First-principles data

Task: estimate the PBE result for chalcopyrite CuGaSe2 (+1.5% biaxial strain in the (001) plane).
Answer: unit cell dimension a 5.757 Å, c-axis length 11.07 Å, mass density 5.272 g/cm3, nearest-neighbor distance averaged over all atoms 2.453 Å, min. Se–1NN distance 2.444 Å and longest Se–neighbour distance in the first coordination sphere 2.479 Å
In the lab, unstrained CuGaSe2 (I-42d) shows a = 5.614 Å. In the lab, unstrained CuGaSe2 (chalcopyrite, I-42d) shows a density of 5.56 g/cm³.

Q: What does r2SCAN give for Fe5Co2PtNi2 (space group P4mm)?
A: The unit cell dimension a is 2.727 Å, the c-axis length is 16.08 Å, the mass density is 9.853 g/cm3 and the nearest-neighbor distance averaged over all atoms is 2.481 Å.